We ran MACE-MPA-0+D3(BJ) (machine-learned potential) on Sr3TiGeO7 (I4mm) and found that its formation energy per atom is -2.98 eV per atom. When MgCu7O8 (Cm) is calculated with DFT (LDA) (remark: doubtful: it includes the strain energy of another functional's geometry), the formation energy per atom is -0.83 eV per atom. We ran RPA@PBEsol on TiMn2In (P4/mmm) (remark: doubtful: it includes the strain energy of another functional's geometry) and found that its formation energy per atom is -0.06 eV per atom. We ran SCAN on SbAl4PAs4 (Imm2) (remark: doubtful: it includes the strain energy of another functional's geometry) and found that its formation energy per atom is -0.35 eV per atom. We ran DFT (r2SCAN) on In2BiSe (Fd-3m) and found that its formation energy per atom is -0.23 eV per atom. We ran DFT-PBEsol on Sc3Y2Ga2N7 (R3m) and found that its formation energy per atom is -1.41 eV per atom. We ran hybrid DFT (HSE06) on SrPbF6 (R-3) (remark: doubtful: it includes the strain energy of another functional's geometry) and found that its formation energy per atom is -2.74 eV per atom. When Mg6Zr3Sc5 (Amm2) (ordered Amm2 structure with 62% unlike-atom pairs) is calculated with MACE-MPA-0 (machine-learned potential), the formation energy per atom is -0.04 eV per atom. We ran vdW-DF3-opt1 on Nb3VAu2 (P1) (remark: doubtful: it includes the strain energy of another functional's geometry) and found that its formation energy per atom is -0.09 eV per atom. When ScHf4Tl5 (P4/mmm) is calculated with DFT-PBEsol, the formation energy per atom is -0.05 eV per atom. When IrTeF (P3m1) is calculated with RPA@r²SCAN, the formation energy per atom is -0.58 eV per atom. We ran DFT-PBEsol on MoSn3S6Se2 (C2/m) and found that its formation energy per atom is -0.38 eV per atom. We ran r²SCAN+D3(BJ)-ATM on Cd2Zn3Te2O3 (P1) and found that its formation energy per atom is -0.94 eV per atom. When SrMg5Se6 (C2/m) is calculated with DFT-PBEsol, the formation energy per atom is -1.36 eV per atom. We ran DFT (LDA) on PbSi4C7 (Amm2) (remark: doubtful: it includes the strain energy of another functional's geometry) and found that its formation energy per atom is 1.15 eV per atom. We ran MACE-MPA-0 (machine-learned potential) on HfGaB4 (Immm) and found that its formation energy per atom is -0.29 eV per atom. When Zr3TaSe8 (R-3m) is calculated with DFT-PBEsol (remark: doubtful: it includes the strain energy of another functional's geometry), the formation energy per atom is -1.18 eV per atom. We ran DFT (LDA) on CsBH2F2 (P1) and found that its formation energy per atom is -1.80 eV per atom. When Nb6Pt7 (R-3m) is calculated with DFT (r2SCAN), the formation energy per atom is -0.50 eV per atom. When Hg2Mg4S2Te3Se (Cm) is calculated with DFT (r2SCAN), the formation energy per atom is -0.92 eV per atom. We ran hybrid DFT (HSE06) on Cr2AlInSe6 (Cm) (ferromagnetically ordered) (remark: doubtful: it includes the strain energy of another functional's geometry) and found that its formation energy per atom is -0.82 eV per atom. We ran DFT-PBEsol on double perovskite Sr2CrNbO6 (ferromagnetically ordered) and found that its formation energy per atom is -2.87 eV per atom. We ran RPA@PBEsol on HfFe4Ag (F-43m) (remark: doubtful: it includes the strain energy of another functional's geometry) and found that its formation energy per atom is -0.03 eV per atom. When H2Zn2O3 (P-3m1) is calculated with BEEF-vdW, the formation energy per atom is -1.16 eV per atom.